Mo [Im-3m], B-H pair (interstitial B and interstitial H), 108-site supercell, 2.51 Å apart, sharing 2 host neighbours, B beside 6 Mo, H beside 4 Mo / PBEsol on rescaled r²SCAN geometries (remark: not checked against measurements) / binding energy (positive if they attract) 0.072 eV